DFT results

- cleavage of the Ta–O bond by H₂O₂ (O–O bond retained) in water for the TaO(OH)₂-OTaO(OH)₂ cluster model of Ta₂O₅, extra explicit waters: 3, etchant: 1 M, path: new group binds to the metal first: r2SCAN-D4/SMD//B3LYP-D4 (remark: this method missed its lab check; the metal has fewer neighbors than in many solids, so may react far more easily than its film; the metal may hold too few waters; ωB97M-V's barriers on metals are below measured ones; forms with a further bridge, which can be much lower, were left out) Gibbs free energy of activation ΔG‡ at 25 °C for the greatest climb from the reactants or any previously reached minimum (whether or not on the path) 70.1 kJ mol⁻¹, log10 of the Eyring rate constant per bond (s⁻¹) at 25 °C and 1 M etchant 0.5
- monoclinic ZrO2 [P21/c], Y on Zr's site next to a vacancy of O, charge +1, on the O site with 3 Zr at 2.05 to 2.16 Å: DFT-r2SCAN average Bader charge of 2 O atoms 3.1 Å from the defect center -1.34 e, q_Bader(O) at 3.2 Å from the defect centre (mean of 2 atoms, lower-valued of 2 distinct sets there) -1.38 e, net Bader charge of one oxygen atom located 3.2 Å from the center of the defect, for the higher-valued of 2 kinds of site there -1.32 e, net Bader charge of one zirconium atom located 3.2 Å from the centre of the defect 2.62 e, net Bader charge of one oxygen atom located 3.3 Å from the centre of the defect -1.36 e, net Bader charge of one zirconium atom located 3.7 Å from the centre of the defect 2.67 e